rev-vdW-DF2 gives a single oxygen solute atom on a substitutional site 2.4 Å below the (111) surface of aluminum (O shifts off the site during geometry optimization) (remark: this method missed its lab check on pure metals; metastable, as the impurity lies lower away from the site) a formation energy of substitutional O on the Al site relative to H2O(g) − H2(g) and Al(s) of -0.92 eV and an E_seg (vs. equivalent site 4.7 Å deep, negative when this site is preferred) of -0.16 eV.
RPBE-D3//r2SCAN+rVV10 predicts that F* on clean MgO(100) (adsorbate density 0.71 nm^-2) (remark: not checked against measurements) has an adsorption energy, defined as E(adsorbate/surface) − E(surface) − E(free adsorbate) of -2.04 eV and an adsorption energy using one-half the total energy of free F2 as the zero of -1.06 eV.
r2SCAN+rVV10 predicts that an F atom (bonded to Mo, and to Al of the surface; F-Mo 2.08 Å, F-surface Al 1.82 Å; one of 2 alike) of intact adsorbed MoF6 on bare NiAl(110) (coverage 1.08 per nm²) (remark: partly dissociated, with a bond stretched by over 18%) has a height z (z = 0 at the top heavy atom of the adsorbate-free surface) of 2.0 Å.
r2SCAN + T-matrix and Boltzmann transport predicts that magnesium at the boron position (MgB) in cubic BAs [F-43m] (q = -1, no scattering by free electrons or holes) (remark: this method missed its lab check on dopants that give free carriers) has a defect concentration nd that lowers κL by 10% at 300 K of 3.8e+17 cm^-3 and a defect concentration nd that lowers κL by 50% at 300 K of 4.2e+18 cm^-3.
RPBE//rev-vdW-DF2 gives the reaction Ru(C2H5)Cp(CO)2* → Ru(C2H5)Cp(CO)* + CO* on Ru(0001) precovered with 5.0 C2H5 per nm² (surface cell area 1.59 nm²) (remark: the layer rearranges into a higher form than its reference, and a lower one may exist; the search may have missed a lower arrangement of the layer; the reactant is unbound in this method, so this means little) an activation barrier relative to the adsorbed reactant of 0.54 eV.
HSE06 predicts that N on O's site in amorphous In-Zn oxide (In:Zn = 1:3) (at an O site originally bonded to Zn at 1.93 Å, Zn at 2.02 Å, Zn at 2.03 Å, In at 2.11 Å, Fermi level at the conduction band minimum, against ½N2 and ½O2) (remark: a learned potential made the glass; not checked against measurements, and a related check on crystals missed; a single hole may be bound too weakly; one site in one model) has a formation energy in charge state 0 of 4.40 eV.
r2SCAN-D4//ωB97X-D3(BJ) predicts that the gas-phase dissociative ionization e⁻ + Mo(PMe3) → Mo⁺ + PMe3 + 2 e⁻ (remark: not checked against measurements; a ground state's spin is unsure) has a minimum energy thermochemically required for the reaction at 0 K of 7.93 eV.
r2SCAN gives an O atom (bonded to 2 In and 2 Zn; to 1 In and 2 Zn without the defect; 3.43 Å from the defect) at interstitial H (charge -1; as a hydroxyl; nearest metals Zn at 2.4 Å, Zn at 2.5 Å, Zn at 2.6 Å, In at 3.1 Å and Ga at 3.3 Å) in low-density amorphous structure of InGaZnO4 at 5.24 grams per cubic centimetre (remark: such values missed their lab check; a learned potential made the glass; metals trap two of the electrons, and in HSE06 such forms are almost never as stable as charge +1; includes a lasting rearrangement of the glass; the sign means little, as η is near 1) a C_Q(¹⁷O) of -3.51 MHz and a η (EFG) of 0.97.
CCSD(T)//ωB97X-D3(BJ) gives the gas-phase dissociative ionization e⁻ + EtPO3H2 → CH3CH2P(O)OH + OH⁺ + 2 e⁻ (parent molecule: ethylphosphonic acid) (remark: not checked against measurements) a minimum energy thermochemically required for the reaction at 0 K of 18.07 eV.
LAK on r2SCAN geometries gives an H atom (neighbours Ga at 1.52 Å (which has 4 O); nearest O at 2.38 and 2.53 Å) at an O vacancy holding two H (charge 0; as two H on metals; the missing O was bonded to 3 Ga; nearest metals Ga at 1.8 Å, Ga at 1.8 Å, Ga at 2.5 Å, Ga at 3.1 Å and Ga at 3.5 Å) in amorphous Ga2O3 (remark: such values missed their lab check, which had only other elements; a learned potential made the glass) a ²H QCC (C_Q) of 0.086 MHz and a η (EFG) of 0.06.
ωB97M-V//PBE0-D3(BJ) predicts that the gas-phase reaction GaMe(OH)2 → Ga(OH)2 + Me (remark: not checked against measurements) has an enthalpy of bond dissociation at 298 K of 318.2 kJ mol⁻¹, a ΔG (298 K, 1 bar) of 275 kJ mol⁻¹, a ΔG (500 K, 1 bar) of 244 kJ mol⁻¹ and a ΔG (700 K, 1 bar) of 213 kJ mol⁻¹.
harmonic transition-state theory on rev-vdW-DF2 predicts that the reaction Hf(N(CH3)2)(NH)* + H* → Hf(NH)* + HN(CH3)2* on Hf/N-terminated HfN(100) (remark: this method missed its lab check on barriers; the program warned about an electronic state; the saddle is only one stage's, and another may be higher; DFT didn't follow the whole path) has a log10 k_fwd (s⁻¹ per site, unit coverages) at 200 °C of -11.5, a log10 k_fwd (s⁻¹ per site, unit coverages) at 300 °C of -7.0, a log10 k_fwd (s⁻¹ per site, unit coverages) at 400 °C of -3.9 and a log10(k_rev/s⁻¹) at 300 °C, per site at unit coverages of 7.1.